First-principles data

r2SCAN run on Si [Fd-3m], Sb on Si's site at the Frank partial of interstitial type, Burgers vector 1/3⟨111⟩, line along ⟨110⟩, fault plane (111), core structure: 5/7 ring, with every atom fourfold, one defect per 15.4 Å of line (remark: this method missed its lab check) finished: Eb to the dislocation (Eb > 0 attractive), EF − E_VBM = 0.16 eV = 0.50 eV, Eb to the dislocation (Eb > 0 attractive), EF − E_VBM = 0.42 eV = 0.50 eV
r2SCAN run on GaAs [F4̄3m, #216], substitutional Mg on the Ga site at the Ga core of a Lomer dislocation, Burgers vector 1/2⟨110⟩, line along ⟨110⟩, glide plane (001), core structure: 5/7 ring, one defect per 16.0 Å of line (remark: this method missed its lab check in Si; the clean dislocation would itself be charged; includes the potential of a charged line, which depends on the cell; the crystal between the cell's cores is strongly sheared) finished: Eb to the dislocation (q = -1, Eb > 0 attractive) = 0.41 eV
PBEsol run on Mo [Im-3m], Mn on Mo's site at the ⟨100⟩ edge dislocation, Burgers vector ⟨100⟩, line along ⟨011⟩, glide plane (011), one defect per 8.9 Å of line (remark: the same calculation in r2SCAN missed its lab check in other metals) finished: dislocation binding energy Eb (Eb > 0 means attraction) = 1.59 eV
HSE06 on r2SCAN geometries run on SiC [P6₃mc, #186], nickel interstitial at the 90-degree C-core basal-plane Shockley partial, 4H polytype, Burgers vector 1/3⟨1-100⟩, line along ⟨11-20⟩, glide plane (0001), core structure: glide set, with the double-period reconstruction, one defect per 12.3 Å of line (remark: the same calculation in r2SCAN missed its lab check in Si) finished: Eb to the dislocation (Eb > 0 attractive), EF − E_VBM = 0.49 eV = 2.65 eV, Eb to the dislocation (Eb > 0 attractive), EF − E_VBM = 2.91 eV = 3.15 eV
r2SCAN run on GaN [P6₃mc, #186], Ga monovacancy at a mixed-type threading dislocation (b = a + c), b = 1/3⟨11-23⟩, line direction [0001], slip plane (11̄00), lowest-energy core found, one defect every 10.4 Å along the line (remark: this method missed its lab check in Si; the core shifts or is rebuilt, so it depends on the defects' spacing; may not be converged with the cell's size; the clean core glided as it trapped holes; a neighbour fills the vacancy at the core or in the bulk) finished: Eb to the dislocation (Eb > 0 attractive), EF − E_VBM = 0.5 eV = 5.96 eV, Eb to the dislocation (Eb > 0 attractive), EF − E_VBM = 1.99 eV = 4.23 eV
RPBE on PBEsol geometries run on W [Im3̄m, #229], interstitial helium atom at the 71° 1/2⟨111⟩ dislocation (mixed character), Burgers vector b = 1/2⟨111⟩, ξ = ⟨111⟩, glide on (110), linear defect density of 1 per 8.2 Å (remark: the same calculation in r2SCAN missed its lab check) finished: dislocation binding energy Eb (Eb > 0 means attraction) = 3.04 eV